Calculated properties

Compound; Space group; Theory; Refr. index; n_max − n_min
ordered K₀.₅Na₀.₅BO₂; R3; PBEsol, of the electrons alone, at long wavelengths; 1.567; 0.121